First-principles data

Cu₂CdSnO₄ [C2/m, #12], under biaxial strain of -2% in the (001) plane by PBEsol+U → atomic volume 13.6 Å3/atom
Ge2BiSbTeSe4 [Cm], -2.4% biaxial strain in the (100) plane by DFT-PBE → a-axis lattice constant 13.42 Å, b lattice parameter 5.713 Å, cell length c 9.173 Å, density ρ 5.934 g/cc, mean nearest-neighbour (NN) spacing 2.668 Å, min. Ge–1NN distance 2.552 Å